First-principles data

We ran DFT-HSE06 on Mn substituting for Mo (site 2 of 2) in beta-MgMoO4 (C2/m) (1 in 4) and found that its calculated highest occupied to lowest unoccupied eigenvalue gap is 2.151 eV, its M_tot per cell is 1 Bohr magnetons and its maximum atom-resolved spin moment is 0.899 Bohr magnetons.
When a neutral missing antimony atom (site 1 of 4) in ordered InAs₀.₂Sb₀.₈ (Cm) (cell size N_atoms = 30) is calculated with SG4, the calculated highest occupied to lowest unoccupied eigenvalue gap is 0.000 eV.
When a neutral germanium self-interstitial in PbGe₂Br₆ (R3̄m) (cell size N_atoms = 36) is calculated with GW (G0W0@PBEsol), the calculated highest occupied to lowest unoccupied eigenvalue gap is 1.411 eV.
When a neutral missing sulfur atom (site 1 of 5) in ordered HfS₁.₂₅Te₀.₇₅ (Pm) (cell size N_atoms = 24) is calculated with r2SCAN+D3(BJ), the calculated highest occupied to lowest unoccupied eigenvalue gap is 0.000 eV.